HfZrTaSe6 (space group R3, rhombohedral), two-dimensional (2D) nanosheet, 2 layers | r2SCAN+D3(BJ) | work function φ: 5.04 eV
ScFeSi, (100) surface slab, about 10 Å thick (on the ordered crystal's own axes), with Ni for the outermost Fe | SOGGA | work function φ: 4.12 eV
Pt2Ni3Sn4 (space group P3m1, trigonal), (11-20) surface, 8.3 Å film | DFT (PBEsol) | work function φ: 4.64 eV
Hf4VN4 (space group I4/m, tetragonal), (110) surface, 14.6 Å film | DFT (PBEsol) | work function φ: 2.96 eV
TiW2NbO8 (space group Cmm2, orthorhombic), (010) surface, 10.3 Å film | OFR2 | work function φ: 3.94 eV
InSn2, (001) surface slab, about 7 Å thick | vdW-DF3-opt1 | work function φ: 4.13 eV
Zr3TiN4 (space group I4/mmm, tetragonal), (100) surface, 11.2 Å film | MGGAC | work function φ: 2.19 eV
K2N2F (space group C2/m, monoclinic), (010) surface, 3.8 Å film | BLYP | work function φ: 0.81 eV
WSnS4, Cr substituting for Sn in a sheet, 1 in 6 | HSEsol | work function φ: 6.06 eV
MgYRh (space group P-62m, hexagonal), (10-10) surface, 12.5 Å film | r2SCAN+SOC | work function φ: 2.99 eV
ZrTi3Ge2 (space group I4mm), (100) surface, 3.7 Å film | HSEsol | work function φ: 3.65 eV
NbRh3 (space group Pm-3m, cubic), (111) surface, 11.1 Å film | HSE12+SOC | work function φ: 4.86 eV
BaZn2Sb2 (space group P4/nmm), (100) surface, 12.6 Å film | r2SCAN+SOC | work function φ: 3.68 eV
La2GaAl5 (space group Amm2), (010) surface, 13.2 Å film | rev-vdW-DF2 | work function φ: 3.58 eV
Fe2Co3Ni2, (100) surface slab, about 8 Å thick (on the ordered crystal's own axes), with Cu for the outermost Fe | hybrid DFT (HSE06) (remark: doubtful) | work function φ: 4.31 eV
MgYPdAu (space group F-43m, cubic), (110) surface, 7.2 Å film | DFT (r2SCAN) | work function φ: 3.44 eV
CuAlTe2, V_Cu^0 defect in a sheet, 36-atom cell | r2SCAN+D3(BJ) (remark: doubtful) | work function φ: 4.86 eV
Zr2TaSe6 (space group R-3, rhombohedral), two-dimensional (2D) nanosheet, 1 layer | vdW-DF2 | work function φ: 5.34 eV
SrPt2CuSi2 (space group P-3m1, trigonal), (10-10) surface, 10.8 Å film | DFT (r2SCAN) | work function φ: 4.51 eV
ScAg8 (space group I4/mmm, tetragonal), (110) surface, 12.2 Å film | DFT (r2SCAN) | work function φ: 4.05 eV
Sc4CNO2 (space group I4/mmm, tetragonal), (100) surface, 9.0 Å film | DFT (r2SCAN) | work function φ: 2.32 eV
Nb2CrMn (space group Fm-3m, cubic), (110) surface, 10.8 Å film | r2SCAN+rVV10 | work function φ: 4.55 eV
TiAgAl2 (space group I-4m2, tetragonal), (100) surface, 9.7 Å film | DFT (PBEsol) | work function φ: 4.25 eV
Cr2C (space group R-3m), (11-20) surface, 5.5 Å film | DFT (PBEsol) | work function φ: 4.15 eV